Formula & Symmetry & Case & Theory & Result & measured \\
\hline
frankdicksonite (BaF$_{2}$) & - & -0.8% (110) biaxial strain & GW (G0W0 from r2SCAN) & calculated E$_{g}$^dir 9.967 eV & unstrained BaF2 (fluorite, Fm-3m): smallest direct gap 11.0 eV (single crystal, Γ15-Γ1 interband transition, above exciton peak, reflection spectra) \\
orthorhombic Al$_{3}$GaSb$_{2}$Bi$_{2}$ & Fmm2 & - & HSE06 & m$_{h}$* (harmonic average over directions) 0.099 m_0; maximum zone-centre vibrational frequency of the computational cell 322.6 cm^-1; enthalpy of mixing ΔH$_{mix}$ from the P$\bar{4}$m2 end members Ga$_{2}$SbBi and Al$_{2}$SbBi 2.807 meV/atom & - \\
tetragonal FeNi$_{3}$Al$_{4}$ & P4/mmm & +2.4% (100) biaxial strain & EAM (force field) & energy relative to the unstrained structure 2.264 meV/atom; average in-plane stress (σ$_{xx}$ + σ$_{yy}$)/2 (tensile > 0) 1.015 GPa & - \\
AuSiAs & R3m & - & AFQMC & cohesive energy per atom 3.833 eV per atom & - \\
tetragonal NbCoGa$_{2}$ & P4/mmm & - & PBEsol & E$_{f}$ -0.31 eV per atom & - \\
monoclinic AlGaB$_{2}$Sb$_{3}$As & Pm & - & PBEsol & Voigt–Reuss–Hill shear modulus 47.82 GPa; Hill Young's modulus E$_{H}$ 118.2 GPa; maximum zone-centre vibrational frequency of the computational cell 566.5 cm^-1; enthalpy of mixing ΔH$_{mix}$ from the Pm end members AlB$_{3}$Sb$_{3}$As and AlGa$_{3}$Sb$_{3}$As 32.28 meV/atom; Hill-averaged Poisson ratio 0.236; estimated Vickers hardness (empirical correlation) 7.221 GPa & - \\
HgSc2Se4 & P-42m & - & revTPSS & cell volume per atom 29.5 Å3/atom & - \\
NaZnP & P-6m2 & - & PBEsol & minimum optical phonon frequency ω$_{min}$ at the Γ point (imaginary modes negative) 115.7 cm^-1 & - \\